the electron-induced breakup of a free Ni(OH) molecule into atomic nickel, the OH⁺ cation and 2 outgoing electrons was studied in B2GP-PLYP-D3(BJ)//ωB97X-D3(BJ) (remark: not checked against measurements; the double hybrid and the other functionals disagree; spin-contaminated; an electronic state is unsure), where its thermochemical threshold energy at 0 K equals 15.48 eV.

The B interstitial in polar orthorhombic zirconium(IV) oxide was studied in DD-RSH-CAM, where its distance from the B atom to its nearest neighbour, O (charge +3) equals 1.34 Å and its distance from the B atom to its nearest neighbour, O (charge -1) equals 1.47 Å.

Within a mean-field microkinetic model on r²SCAN+rVV10//rev-vdW-DF2 (worse than guessing on published processes), thermal ALD of Ir on Ir(111) from Ir(EtCp)(CO)2, then (CH3)3CNH2 (doses: 10 Pa for 2 s then 100 Pa for 10 s, with 5 s purges) (remark: this model missed its lab check; the precursor already loosens a ligand as it lands; the model has no sink for the precursor's carbon, so any that stays limits growth; no growth of Ir, with solid C favoured; that may be false, as this functional puts deposition too far uphill) is found to have a net Ir growth per cycle (200 °C) of 0.00 atoms/nm².

Within PBE0-D3(BJ)/SMD//B3LYP-D4, the aqueous cleavage of the In-N bond of [In(OH)3-NH2]⁻ (a cluster model of InN in an alkali) by HF (3 further explicit waters, etchant at 1 mol/L, a path on which the metal first binds the new group) (remark: this method missed its lab check; the metal has fewer neighbors than in many solids, so may react far more easily than its film; the metal may hold too few waters; ωB97M-V's barriers on metals are below measured ones) is found to have a Gibbs energy barrier at 25 °C (largest rise from the reactants or any minimum reached first) of 35.5 kJ/mol and a log10 of the Eyring rate per bond in s⁻¹ (25 °C, 1 mol/L of etchant) of 6.6.

gaseous nBuOH (name: 1-butanol) was studied in CCSD(T)//ωB97X-D3(BJ), where its vertical ionization energy equals 10.63 eV.

single K atom on Se-deficient freestanding monolayer GaSe, one Se atom removed from the top surface was studied in HSE06+rVV10 on r²SCAN+rVV10 geometries (remark: not checked against measurements; may not be converged), where its barrier to pass through the sheet from where it lands (from above) equals 3.52 eV and its barrier to pass through the sheet from where it lands (from below) equals 3.53 eV.

An ordered monolayer of the phosphonic acid C6H2F5O3P (R-PO(OH)2 → RPO3H* + ½ H2, R = pentafluorophenyl) on bare Cu(111) (3.04 molecules per nm², 1 per cell) was studied in rev-vdW-DF2 (remark: this kind of calculation missed its lab check; such tilts were far too large), where its tilt of the tails from the surface normal equals 45 degrees.

Within CCSD(T)//ωB97X-D3(BJ), gaseous Ir(O2CH) (name: (formato)iridium) (remark: not checked against measurements; a ground state's spin is unsure) is found to have a vertical ionization energy of 8.66 eV, an adiabatic ionization energy of 8.06 eV and a vertical electron affinity of 1.52 eV.

A surface O atom (bonded to 2 Al, and to Si of the adsorbate; 0.1 Å above the adsorbate-free surface's top heavy atom) beside the adsorbed product of the step O-H* + SiH2I2 → O-SiH2I* + HI on hydroxylated α-Al₂O₃(0001) surface with 15.3 bridging OH groups per nm² (surface coverage 0.73 nm⁻²) was studied in PBEsol ΔSCF on r²SCAN+rVV10 geometries (remark: its lab check passed, but had no case like this; the product may have lower forms), where its core-level O 1s binding energy (from the vacuum level of the adsorbate-free surface, calibrated to one measured line) equals 535.39 eV and its core-level O 1s binding-energy shift (relative to the substrate's own line) equals 1.05 eV.

Within r²SCAN with semicore states, an O atom (bonded to 2 In and 1 Ga at 1.86 to 2.24 Å) in amorphous 5:1:3 indium-gallium-zinc oxide (pristine, quenched model 2) (remark: such values missed their lab check; a learned potential made the glass) is found to have a quadrupole coupling C_Q of ¹⁷O of 4.37 MHz.

Within r²SCAN + SOC, cobalt diarsenide [Pnnm] (r2SCAN-optimized geometry with lattice parameters c < a < b) is found to have a ballistic conductance per area (across the (001) plane) of 0.522 ×10¹⁵ S/m², a ballistic conductance per area (across the (100) plane) of 0.208 ×10¹⁵ S/m², a ballistic conductance per area (across the (010) plane) of 0.219 ×10¹⁵ S/m², a ballistic conductance per area (across the (110) plane) of 0.210 ×10¹⁵ S/m², a ballistic conductance per area (across the (101) plane) of 0.453 ×10¹⁵ S/m² and a ballistic conductance per area (across the (011) plane) of 0.462 ×10¹⁵ S/m².

Within scalar-relativistic r²SCAN, the nitrogen–iron neutral-atom pair in isolation (lowest electronic state found, classical scattering, repulsive part of the potential, N projectile on a stationary Fe target, lab-frame energy) (remark: not checked against measurements) is found to have a nuclear stopping cross section (at 125 eV) of 72.9 eV Å², a nuclear stopping cross section (at 375 eV) of 132 eV Å², a nuclear stopping cross section (at 1251 eV) of 218 eV Å² and a nuclear stopping cross section (at 3752 eV) of 273 eV Å².

Within r²SCAN+rVV10//rev-vdW-DF2, the reaction CO2* → CO* + O* on Rh(111) precovered with 9.9 CO per nm² (1.01 nm² cell) (remark: the same calculation in rev-vdW-DF2 missed its lab check on clean surfaces' barriers; the barrier may be too high, as the path starts above the reactants' lowest state; the slab's lower magnetic state isn't used) is found to have an activation barrier from the adsorbed reactant of 1.35 eV, a reverse activation barrier from the separately adsorbed products of 1.22 eV, an energy of the transition state relative to the gas-phase reactant of 0.92 eV and an energy of the transition state less that on the clean surface, both relative to the gas of 0.77 eV.

cyclo[C(CHCH)CHCHCHCH](ads) + O(ads) → cyclo[C(CHC)CHCHCHCH](ads) + OH(ads) on Ru(101̄1) was studied in non-spin-polarized r²SCAN+rVV10//rev-vdW-DF2 in VASP (remark: the same calculation in rev-vdW-DF2 missed its lab check; these minima needn't be the lowest), where its forward barrier from the local minimum just before the transition state equals 0.548 eV and its reverse barrier from the local minimum just after the transition state equals 0.714 eV.

Within DFT-r2SCAN, an O vacancy with added H near the interface of Al2O3 on GaN(0001) (interface 1 between GaN (Ga face, (0001)) and amorphous Al₂O₃, 0.8 Å into the Al₂O₃) (remark: one site in one model; a lower structure may be missing; the passivant doesn't stay bonded at the defect; includes a wider rearrangement of the stack; its depth differs with its charge; not checked against measurements) is found to have a binding energy (positive if bound) relative to interstitial H 5.1 Å into the amorphous Al2O3 (Fermi level at the VBM of GaN) of -0.75 eV.

Within r²SCAN-D4//ωB97X-D3(BJ), the gas-phase dissociation SnMe2(SiH3) → SnMe2 + SiH3 (remark: not checked against measurements) is found to have a bond dissociation energy at 0 K of 1.65 eV.

H atom loss from gaseous AlH₂(PH₃) to form AlH(PH₃) was studied in B2GP-PLYP-D3(BJ)//ωB97X-D3(BJ) (remark: not checked against measurements), where its bond dissociation energy at 0 K equals 2.37 eV.

Within DFT-HSE06, a C self-interstitial neighboring a C self-interstitial in 4H-carborundum [P6₃mc] (4H polytype, charge +1, spin 1/2, about Cs symmetry, nucleus: Si with 4 C at 1.81 to 1.86 Å, 2.68 Å from the atom with the most spin) is found to have a net spin on the atom (in its Voronoi cell) of 0.075 electrons, a net s spin on the atom (in its PAW sphere) of 0.005 electrons, a net p spin on the atom (in its PAW sphere) of 0.053 electrons and a net d spin on the atom (in its PAW sphere) of 0.010 electrons.

Within harmonic transition-state theory on RPBE//rev-vdW-DF2, SiH₃Br* → SiH₃* + Br* on the Si-terminated (101̄1) surface of hexagonal MoSi₂ (remark: the saddle is mainly another motion than the bond's breaking; further bonds break past the saddle; the reactant is unbound in this method, so this means little) is found to have a log10 of the forward rate constant in s⁻¹ (200 °C) of 8.4, a log10 of the forward rate constant in s⁻¹ (300 °C) of 9.0 and a log10 of the forward rate constant in s⁻¹ (400 °C) of 9.4.

A Cl atom (in Cl3Si; bonded to Si) of the adsorbed product of the step SiCl4 → SiCl3* + Cl* on bare Mo(110) (coverage 0.89 per nm²) was studied in RPBE ΔSCF on r²SCAN+rVV10 geometries (remark: its lab check passed, but had no case like this; the product may have lower forms; a charge-transfer final state, so the main line may lie higher), where its core-level Cl 2p3/2 binding energy (from the Fermi level, calibrated to one measured line) equals 199.27 eV.

An O atom (bonded to 1 In, 1 Ga and 1 Zn at 1.83 to 2.18 Å) in amorphous phase of InGaZnO₄ (270 K/ps quench) (pristine, quenched model 3) was studied in LAK on r²SCAN geometries (remark: such values missed their lab check; a learned potential made the glass), where its quadrupole coupling C_Q of ¹⁷O equals -4.12 MHz.

The band of the rock of CH3 bonded to C (mixed with the C-C stretch of CH3 bonded to C; the 3rd highest in wavenumber of 4 such; 2 modes per cell) at the reacting site after the step N-H* + Hf(NEtMe)4 → N-Hf(NEtMe)3* + HNEtMe on α-cristobalite SiO2(101) with 4.9 NH2 per nm² (1.6 nm² cell) was studied in DFT-PBEsol (remark: such values missed their lab check in r2SCAN+rVV10; one of several forms of this termination; the product may have lower forms), where its harmonic wavenumber (intensity-weighted mean) equals 869 cm-1.

Within DFT-PBEsol, a random distribution of Cu on the Al sublattice of rhodium aluminide [Pm3̄m] (11.8 defects per 100 lattice sites, i.e. 24% of the Al sublattice) is found to have a typical distance from Cu to the nearest Cu of 2.92 Å, a typical distance from Cu to the nearest Al of 2.91 Å, a typical distance from Cu to the nearest Rh of 2.55 Å, a typical distance from Al to the nearest Al of 2.95 Å, a typical distance from Al to the nearest Rh of 2.52 Å and a typical distance from Rh to the nearest Rh of 2.94 Å.

Within RPBE ΔSCF on r²SCAN+rVV10 geometries, a Si atom (in Br3Si; bonded to 3 Br, and to Si of the surface) of reacted SiBr4 (split into Br3Si (on Ni and Si) and Br (on Si)) on bare NiSi(010), in the setting Pnma, whose b is the shortest axis (coverage 0.89 per nm²) (remark: its lab check passed, but had no case like this; the thin slab distorts; the surface is metastable, as it has a lower form; other products may be lower) is found to have a core-level Si 2p3/2 binding energy (from the Fermi level, calibrated to one measured line) of 101.61 eV and a core-level Si 2p3/2 binding-energy shift (relative to the substrate's own line) of 1.93 eV.